First-principles data

Experiment gives NaF (Fm-3m) a band gap of 11.5 eV. With r2SCAN meta-GGA, we obtain for rock-salt sodium fluoride (No. 225) a calculated band gap of 7.40 eV.

Experiment gives ZnO (wurtzite, P63mc) a formation enthalpy of -350.5 kJ/mol (298.15 K). With DFT (PBE), we obtain for rock-salt zinc oxide (No. 225) (rock-salt (B1) input geometry) a formation energy of -1.27 eV/atom.

Calculations on rhombohedral InAlO₃ (No. 160) with r2SCAN meta-GGA yield a lattice constant a of 3.243 Å, a lattice constant c of 17.94 Å, a density of 5.787 g/cm³ and a mean distance to the nearest neighbour of 1.936 Å.

Calculations on an atomically thin sheet of ordered Sn₀.₅Ge₀.₅S₀.₅Se₀.₅ (in-plane εxx = εyy = +4%) with PW91 (remark: doubtful) yield an electron affinity of 3.94 eV.

With PET-MAD-S 1.6 (machine-learned potential), we obtain for K4SnS4 (P-43m) (remark: without LO-TO splitting) a highest zone-center phonon of 328 cm-1.

Calculations on tetragonal GeSc₂Se₂Te₂ (No. 119) with r2SCAN meta-GGA yield a calculated smallest direct gap of 0.604 eV.

Calculations on hexagonal ZrRuSi (No. 189) with DFT (PBE) yield a density of states within about 0.2 eV of the Fermi level of 0.438 states/eV per atom.

With PET-OMat-S (machine-learned potential), we obtain for La2FeAlO6 (P4/mmm) a shear modulus (Hill average) of 108.5 GPa, a Young's modulus (Hill average) of 262.6 GPa, an elastic constant C11 of 302.0 GPa, an elastic constant C12 of 68.51 GPa, an elastic constant C13 of 85.14 GPa and an elastic constant C33 of 274.5 GPa.

With PET-OMAD-S (machine-learned potential), we obtain for tetragonal Mg₃Cu₂O₄Cl₂ (No. 139) (at a pressure of 12 GPa) a volume of 11.1 Å³/atom.

With PET-OMat-S+D3(BJ) (machine-learned potential), we obtain for CaAl2Si2-type BaMg2As2 (P-3m1) a formation energy of -0.93 eV/atom.

Calculations on monoclinic ordered PbZr₀.₅Ti₀.₅O₃ (No. 8) with DFT (PBEsol) (remark: doubtful) yield an electron effective mass of 0.70 m_e.

With DFT (PBEsol), we obtain for MnCoB2 (Pmn21) a formation energy of -0.48 eV/atom.